First-principles data

1. bare Cu(111), reaction HfCp(NMe2)3 → C11H22HfN3* + H* (by C-H scission; HfCp(NMe2)3 = (cyclopentadienyl)tris(dimethylamido)hafnium) at a full inhibitor layer of 1,2,4-triazole (bound by triazole → C2H2N3* + ½ H2; 5.4 per nm²), less one molecule per cell,, 1.48 nm² cell: r2SCAN+rVV10 (remark: the inhibitors move aside, over an unknown barrier) Bader charge of the reacting Cu atom at the transition state 0.07 e, Bader charge of the reacting C atom at the transition state 0.56 e, Bader charge of the reacting H atom at the transition state -0.17 e